{"formula": "Al2B12CN13", "sg": "P1", "case": "close pair", "xc": "rVV10", "remark": "doubtful: the reference from which the result counts may be unsound", "pair binding energy (negative = bound) [eV]": -1.126}
{"formula": "Al8As2PN5", "sg": "No. 21", "case": "far pair", "xc": "MACE-MPA-0+D3(BJ) (machine-learned potential)", "remark": "doubtful: it relaxed to a cell whose proportions differ from the given one's by over 8%", "pair binding energy (negative = bound) [eV]": 1.406}
{"formula": "Sr6Si4Sb7Se", "sg": "No. 1", "case": "far pair", "xc": "PBEsol", "pair binding energy (negative = bound) [eV]": -0.005}
{"formula": "Mg9Te8S", "sg": "Cm", "case": "middle pair", "xc": "PBEsol+D3", "remark": "doubtful: it includes the strain energy of another functional's geometry", "pair binding energy (negative = bound) [eV]": -0.097}
{"formula": "HfNb8N9", "sg": "No. 109", "case": "far pair", "xc": "r2SCAN", "pair binding energy (negative = bound) [eV]": 0.045}
{"formula": "In7SnSb6As2", "sg": "Fmm2", "case": "close pair", "xc": "optB88-vdW", "remark": "doubtful: it includes the strain energy of another functional's geometry", "pair binding energy (negative = bound) [eV]": 0.345}
{"formula": "Al7SnSe6S2", "sg": "No. 156", "case": "close pair", "xc": "LDA", "remark": "doubtful: it includes the strain energy of another functional's geometry", "pair binding energy (negative = bound) [eV]": 0.198}
{"formula": "ordered Ge4.5Si12.5P", "sg": "No. 8", "case": "close pair", "xc": "MACE-MPA-0 (machine-learned potential)", "pair binding energy (negative = bound) [eV]": 0.279}
{"formula": "Si6ON7", "sg": "No. 6", "case": "close pair", "xc": "PBE", "remark": "doubtful: it includes the strain energy of another functional's geometry", "pair binding energy (negative = bound) [eV]": -2.189}
{"formula": "Li5CuNb2S8", "sg": "No. 1", "case": "close pair", "xc": "r2SCAN", "pair binding energy (negative = bound) [eV]": 0.008}
{"formula": "Y2Sc4In2CN7", "sg": "No. 8", "case": "close pair", "xc": "SevenNet-0 (machine-learned potential)", "pair binding energy (negative = bound) [eV]": -0.105}
{"formula": "Si6CN7", "sg": "P1", "case": "middle pair", "xc": "PW91", "remark": "doubtful: it includes the strain energy of another functional's geometry", "pair binding energy (negative = bound) [eV]": -0.131}
{"formula": "Sb4PTe5", "case": "two-dimensional structure, close pair", "xc": "SevenNet-0+D3(BJ) (machine-learned potential)", "pair binding energy (negative = bound) [eV]": -0.176}
{"formula": "GaGe8Si3", "sg": "No. 1", "case": "middle pair", "xc": "GFN1-xTB (tight binding)", "pair binding energy (negative = bound) [eV]": -0.236}
{"formula": "Y4Sc2In2SN7", "sg": "No. 8", "case": "close pair", "xc": "r2SCAN", "remark": "doubtful", "pair binding energy (negative = bound) [eV]": -0.604}
{"formula": "Si7P", "sg": "No. 38", "case": "middle pair", "xc": "r2SCAN", "pair binding energy (negative = bound) [eV]": 0.081}
{"formula": "ordered Mg0.2Cd0.4Zn0.4Te0.1S0.9", "sg": "No. 160", "case": "far pair", "xc": "LDA", "remark": "doubtful: it includes the strain energy of another functional's geometry", "pair binding energy (negative = bound) [eV]": -0.527}
{"formula": "Si8Ge7S", "sg": "Cm", "case": "middle pair", "xc": "r2SCAN", "remark": "doubtful: it includes the strain energy of another functional's geometry", "pair binding energy (negative = bound) [eV]": 0.204}
{"formula": "ordered BSi6.5Sn7.5", "sg": "No. 1", "case": "far pair", "xc": "PET-MAD-S 1.6 (machine-learned potential)", "pair binding energy (negative = bound) [eV]": -0.212}
{"formula": "In3Al5GaN9", "sg": "No. 8", "case": "close pair", "xc": "PW91", "remark": "doubtful: it includes the strain energy of another functional's geometry", "pair binding energy (negative = bound) [eV]": 0.006}